Calculated properties

Within LC-ωPBE-D3(BJ)/SMD//B3LYP-D4 with no outer waters, the aqueous conversion of [Ti(C2H3O2)(H2O)5]²⁺ (pentagonal bipyramidal, doublet, ligand bound by 2 carboxyl O) to [Ti(C2H3O2)(H2O)6]²⁺ (square antiprismatic, doublet, ligand bound by 2 carboxyl O) (balanced by liquid water; ligand, in any protonation state: acetate) (remark: not checked against measurements) is found to have a standard-state Gibbs free energy change (25 °C) of 31.5 kJ/mol. the aqueous conversion of [Mg(C2O4)(OH)(H2O)3]⁻ (octahedral, singlet, ligand bound by 2 carboxyl O) to [Mg(C2O4)(OH)(H2O)2]⁻ (trigonal bipyramidal, singlet, ligand bound by 2 carboxyl O) (balanced by liquid water; ligand, in any protonation state: oxalate) was studied in PBE0-D3(BJ)/SMD//B3LYP-D4 with no outer waters (remark: not checked against measurements), where its standard-state Gibbs free energy change (25 °C) equals -2.0 kJ/mol. the aqueous conversion of [Te(H2PO4)(OH)3] (seesaw, singlet, ligand bound by 1 phosphoryl O, protonated at phosphoryl O ×2) to [Te(H2PO4)(OH)3(H2O)] (square pyramidal, singlet, ligand bound by 1 phosphoryl O, protonated at phosphoryl O ×2) (balanced by liquid water; ligand, in any protonation state: phosphate) was studied in LC-ωPBE-D3(BJ)/SMD//B3LYP-D4 with no outer waters (remark: not checked against measurements), where its standard-state Gibbs free energy change (25 °C) equals 12.1 kJ/mol. Within LC-ωPBE-D3(BJ)/SMD//B3LYP-D4 with no outer waters, the aqueous conversion of [Pt(C2H7NO)2]²⁺ (square planar, singlet, ligand bound by 2 alcohol OH and 2 amine N, protonated at coordinated alcohol O ×2) to [Pt(C2H7NO)2(H2O)2]²⁺ (square planar, singlet, ligand bound by 2 amine N, protonated at alcohol O ×2) (balanced by liquid water; ligand, in any protonation state: ethanolamine) (remark: not checked against measurements) is found to have a standard-state Gibbs free energy change (25 °C) of 26.5 kJ/mol. the aqueous conversion of [Ba(C2O4)(OH)(H2O)6]⁻ (dodecahedral, singlet, ligand bound by 1 carboxyl O) to [Ba(C2O4)(OH)(H2O)7]⁻ (capped square antiprismatic, singlet, ligand bound by 1 carboxyl O) (balanced by liquid water; ligand, in any protonation state: oxalate) was studied in ωB97M-V/SMD//B3LYP-D4 with 12 explicit outer waters and a learned potential's vibrations (remark: not checked against measurements; unsure by about 10 kJ/mol), where its standard-state Gibbs free energy change (25 °C) equals 4.0 kJ/mol. the aqueous conversion of [Sb(H2PO4)2(OH)(H2O)] (seesaw, singlet, ligand bound by 2 phosphoryl O, protonated at phosphoryl O ×4) to [Sb(H2PO4)2(OH)(H2O)2] (square pyramidal, singlet, ligand bound by 2 phosphoryl O, protonated at phosphoryl O ×4) (balanced by liquid water; ligand, in any protonation state: phosphate) was studied in ωB97M-V/SMD//B3LYP-D4 with no outer waters (remark: not checked against measurements), where its standard-state Gibbs free energy change (25 °C) equals 1.9 kJ/mol. the aqueous conversion of [CeF3(OH)(H2O)3] (capped trigonal prismatic, singlet) to [CeF3(OH)(H2O)3] (pentagonal bipyramidal, singlet) was studied in ωB97M-V/SMD//B3LYP-D4 with 12 explicit outer waters and a learned potential's vibrations (remark: not checked against measurements; unsure by about 10 kJ/mol), where its standard-state Gibbs free energy change (25 °C) equals 42.0 kJ/mol. the aqueous conversion of [TiCl(OH)3(H2O)2]⁻ (distorted octahedral, doublet) to [TiCl(OH)3(H2O)]⁻ (trigonal bipyramidal, doublet) (balancing H2O in the liquid state) was studied in ωB97M-V/SMD//B3LYP-D4 with no outer waters (remark: not checked against measurements), where its standard-state Gibbs free energy change (25 °C) equals -13.2 kJ/mol. Within r2SCAN-D4/SMD//B3LYP-D4 with no outer waters, the aqueous conversion of [Fe(C6H9N3O2)(OH)(H2O)3]²⁺ (octahedral, sextet, ligand bound by 1 carboxyl O and 1 ring N, protonated at amine N and ring N) to [Fe(C6H10N3O2)(OH)2(H2O)3]²⁺ (octahedral, sextet, ligand bound by 1 carboxyl O, protonated at amine N and ring N ×2) (balanced by liquid water; ligand, in any protonation state: L-histidinate) (remark: not checked against measurements) is found to have a standard-state Gibbs free energy change (25 °C) of -4.3 kJ/mol. Within ωB97M-V/SMD//B3LYP-D4 with 12 explicit outer waters and a learned potential's vibrations, the aqueous conversion of [Fe(CN)3(H2O)3]⁻ (octahedral, quintet, ligand bound by 3 C) to [Fe(CN)3(H2O)3]⁻ (octahedral, singlet, ligand bound by 3 C) (ligand, in any protonation state: cyanide) (remark: not checked against measurements; unsure by about 10 kJ/mol; a species may have a lower form) is found to have a standard-state Gibbs free energy change (25 °C) of 23.0 kJ/mol. Within ωB97M-V/SMD//B3LYP-D4 with 12 explicit outer waters and a learned potential's vibrations, the aqueous conversion of [Ba(C2H7O7P2)(H2O)6]⁺ (dodecahedral, singlet, ligand bound by 2 phosphoryl O, protonated at alcohol O and phosphoryl O ×3) to [Ba(C2H7O7P2)(H2O)6]⁺ (square antiprismatic, singlet, ligand bound by 2 phosphoryl O, protonated at alcohol O and phosphoryl O ×3) (ligand, in any protonation state: 1-hydroxyethane-1,1-diphosphonate) (remark: not checked against measurements; unsure by about 10 kJ/mol) is found to have a standard-state Gibbs free energy change (25 °C) of 23.0 kJ/mol. the aqueous conversion of [Ru(HO2)2(H2O)4]²⁺ (octahedral, triplet, ligand bound by 2 O, protonated at O ×2) to [Ru(HO2)2(H2O)4]²⁺ (octahedral, singlet, ligand bound by 2 O, protonated at O ×2) (ligand, in any protonation state: peroxide) was studied in ωB97M-V/SMD//B3LYP-D4 with no outer waters (remark: not checked against measurements; a ligand is largely a radical, so the oxidation state is only formal), where its standard-state Gibbs free energy change (25 °C) equals -16.7 kJ/mol. Within ωB97M-V/SMD//B3LYP-D4 with 12 explicit outer waters and a learned potential's vibrations, the aqueous conversion of [Ge(HPO4)(H2PO4)(OH)3(H2O)]²⁻ (octahedral, singlet, ligand bound by 2 phosphoryl O, protonated at phosphoryl O ×3) to [Ge(HPO4)(H2PO4)(OH)3]²⁻ (trigonal bipyramidal, singlet, ligand bound by 2 phosphoryl O, protonated at phosphoryl O ×3) (balanced by liquid water; ligand, in any protonation state: phosphate) (remark: not checked against measurements; unsure by about 10 kJ/mol) is found to have a standard-state Gibbs free energy change (25 °C) of 10.0 kJ/mol. the aqueous conversion of [Pt(SO4)2(H2O)2]²⁻ (square planar, singlet, ligand bound by 2 sulfuryl O) to [Pt(SO4)2]²⁻ (square planar, singlet, ligand bound by 4 sulfuryl O) (balanced by liquid water; ligand, in any protonation state: sulfate) was studied in LC-ωPBE-D3(BJ)/SMD//B3LYP-D4 with no outer waters (remark: not checked against measurements), where its standard-state Gibbs free energy change (25 °C) equals 12.1 kJ/mol. Within PBE0-D3(BJ)/SMD//B3LYP-D4 with no outer waters, the aqueous conversion of [Ag(C2H3N3)2]⁺ (linear, singlet, ligand bound by 2 ring N, protonated at ring N ×2) to [Ag(C2H3N3)2(H2O)]⁺ (T-shaped, singlet, ligand bound by 2 ring N, protonated at ring N ×2) (balanced by liquid water; ligand, in any protonation state: 1,2,4-triazole) (remark: not checked against measurements) is found to have a standard-state Gibbs free energy change (25 °C) of 8.3 kJ/mol. Within r2SCAN-D4/SMD//B3LYP-D4 with no outer waters, the aqueous conversion of [Sn(CH2N5)(CH3N5)(OH)] (distorted trigonal pyramidal, singlet, ligand bound by 2 ring N, protonated at ring N) to [Sn(CH2N5)2(H2O)2] (seesaw, singlet, ligand bound by 2 ring N) (balanced by liquid water; ligand, in any protonation state: 5-aminotetrazolate) (remark: not checked against measurements) is found to have a standard-state Gibbs free energy change (25 °C) of 15.9 kJ/mol.